Computed values

r²SCAN+rVV10 gives the band of the symmetric N-H stretch of NH2 bonded to Si (one mode per cell) at the reacting site after the step NH3(g) → NH2* + H* (at two bonded surface atoms (bare Si and bare Si)) on Si(110) slab with H atoms on the remaining surface sites (slab model with a cell area of 1.3 nm²) (remark: the product may have lower forms) an average bond length for the stretching mode of 1.011 Å and an axial component of the bond's Cartesian interatomic force constant of 41.8 eV/Å².
DFT (PBEsol) predicts that the band of the symmetric Si-O stretch of OH bonded to Si (mixed with the bend of OH bonded to Si; motion of the slab's own bonds; one mode per cell) on amorphous SiO2 with 2.1 OSiMe3 and 2.1 OH per nm² (1.5 nm² cell) (remark: one small patch, and a learned potential made the glass) has an average bond length for the stretching mode of 1.623 Å.